Computed values

Calculations on NaLiMoF6 [C2/c] with r²SCAN+U yield an avg. spin mag. moment per Mo (own + induced) of 2 Bohr magnetons.

With r²SCAN, we obtain for intermetallic Mg$_{14}$FeBi [P-6m2, no. 187] a mean Bader basin volume V$_{Bader}$ of Mg of 14.1 Å³, a mean Bader basin volume V$_{Bader}$ of Fe of 54.4 Å³ and a mean Bader basin volume V$_{Bader}$ of Bi of 51.4 Å³.

With r²SCAN, we obtain for intermetallic LaNiRhGa$_2$ [P4/nmm, no. 129] a mean atomic volume of 17.9 A^3/atom.

With r²SCAN, we obtain for intermetallic Sc$_5$MgRu$_4$ [P4/mmm, no. 123] an imaginary part of the interband dielectric function at 3 eV of 13 and an imaginary part of the interband dielectric function at 5 eV of 10.

With r²SCAN, we obtain for Sc2ZrIn3 [P4/mmm] a DOS at E$_F$ of 0.58 per eV per atom.

Calculations on Ni3Pd3Ge2Si [P-62m] with r²SCAN yield a DOS at E$_F$ of 0.26 per eV per atom.

With r²SCAN, we obtain for yttrium cobalt ruthenium boride (YCoRuB$_2$) [I-4m2, no. 119] a free-carrier plasma energy without interband screening of 2.72 eV, a minimum unscreened ħω_p over polarizations of 1.95 eV, a lowest bulk plasmon energy of 15.94 eV, a solar energy absorption of an opaque layer of 51 %, a fraction of daylight transmitted by a 10-nm-thick film of 32 % and a width of the hyperbolic region of 0.00 eV.

With r²SCAN, we obtain for silver gold oxide (AgAuO$_2$) [Pmna, no. 53] an effective mass of electrons along the crystallographic a axis of 0.59 m₀, a c-axis electron effective mass of 0.62 m₀ and an electron effective mass along the b axis of 0.75 m₀.

With r²SCAN, we obtain for intermetallic Zr$_2$AgAl [Pmmm, no. 47] a Zr 4d electron count per atom (filled states) of 3.2, a mean energy of the filled zirconium 4d states measured from the Fermi level of -1.61 eV, an Ag 4d electron count per atom (filled states) of 9.7, a mean energy of the filled silver 4d states measured from the Fermi level of -5.21 eV, an Al 3p electron count per atom (filled states) of 2.4 and a mean energy of the filled aluminum 3p states measured from the Fermi level of -2.45 eV.

Calculations on Ba2SmMoO6 [P-1] with HSE06 (remark: 4f levels left out) yield a theoretical E$_{gap}$ of 1.24 eV.

With r²SCAN, we obtain for intermetallic BaSr$_3$Ga [C2/m, no. 12] a mean atomic volume of 46.1 A^3/atom.

Calculations on strontium lanthanum selenide (SrLa$_5$Se$_6$) [C2/m, no. 12] with r²SCAN+rVV10 yield a mean Bader basin volume V$_{Bader}$ of Sr of 18.6 Å³, a mean Bader basin volume V$_{Bader}$ of La of 23.7 Å³ and a mean Bader basin volume V$_{Bader}$ of Se of 33.9 Å³.

With r²SCAN, we obtain for Nb6Co16Si7 [Fm-3m] a B$_0$ of 229 GPa.

Calculations on magnesium manganese chromium oxide (Mg$_{14}$MnCrO$_{16}$) [Pmmm, no. 47] with r²SCAN+U yield a mean atomic volume of 9.5 A^3/atom.

Calculations on Sc$_4$C$_2$SbSe [P-6m2, no. 187] with r²SCAN yield a λ$_{dip}$ (reflectance) of 620 nm and a reflectance at the local minimum of the reflection spectrum of 41 %.

With r²SCAN, we obtain for manganese cobalt gallium carbide (Mn$_2$Co$_4$Ga$_2$C) [I4/mmm, no. 139] a Mn 3d partial density of states at the Fermi level per eV per Mn atom of 0.26, a Co 3d partial density of states at the Fermi level per eV per Co atom of 0.17, a Ga 4s partial density of states at the Fermi level per eV per Ga atom of 0.025, a Ga 4p partial density of states at the Fermi level per eV per Ga atom of 0.14 and a C 2p partial density of states at the Fermi level per eV per C atom of 0.13.

With r²SCAN+rVV10 shifted to the HSE06 gap, we obtain for lithium plutonium bromide (Li$_2$PuBr$_6$) [P-31c, no. 163] a theoretical offset of the absorption onset above the band gap of 0.13 eV, a direct absorption onset at α = 10 μm⁻¹ of 3.09 eV, a direct absorption coefficient at 589 nm of 0.00 per μm and an ideal PCE at 0.5 μm absorber thickness (direct transitions only) of 13.6 %.

With r²SCAN, we obtain for intermetallic TaVNi [Imma, no. 74] a Ta atomic magnetic moment μ(Ta) of 0.07 Bohr magnetons, a V atomic magnetic moment μ(V) of 0.31 Bohr magnetons and a Ni atomic magnetic moment μ(Ni) of 0.38 Bohr magnetons.

Calculations on calcium gallium antimonide (Ca$_3$GaSb$_3$) [Pnma, no. 62] with r²SCAN+rVV10 yield a Ca 3d partial density of states at the Fermi level per eV per Ca atom of 0.002, a Ga 4s partial density of states at the Fermi level per eV per Ga atom of 0.008, a Ga 4p partial density of states at the Fermi level per eV per Ga atom of 0.001, a Sb 5s partial density of states at the Fermi level per eV per Sb atom of 0.001 and a Sb 5p partial density of states at the Fermi level per eV per Sb atom of 0.011.

Calculations on calcium zinc germanide (Ca$_6$Zn$_5$Ge) [Cmmm, no. 65] with r²SCAN yield a modulus of elasticity in shear of 27.2 GPa, a Young's modulus of elasticity of 66.2 GPa, a lateral contraction ratio ν of 0.22, a density of 3.66 g/cm^3, a bulk modulus (K) of 39.0 GPa and an A^U of 0.70.

With r²SCAN, we obtain for Sc4Rh3Cu [P4/mmm] a theoretical E$_{gap}$ of 0.00 eV.

Calculations on Fe2P2O7 [C2/m] with HSE06 yield a largest magnitude of the magnetisation integrated over one Fe-centred atomic sphere of 3.33 Bohr magnetons.

With HSE06, we obtain for RbAcMo2O7 [P4/mmm] a largest magnitude of the magnetisation integrated over one Mo-centred atomic sphere of 0.39 Bohr magnetons.

Calculations on Ca2CdIrO6 [R-3] with r²SCAN yield an electron density-of-states effective mass of 3.3 m₀, a CB effective density of states at room temperature of 1.5e+20 cm^-3, a ΔE to next CB (same spin) of 0.13 eV, a m$_h$ of 2.0 m₀, a m$_{dh}$* of 1.9 m₀ and a valence-band effective DOS at room temperature of 6.5e+19 cm^-3.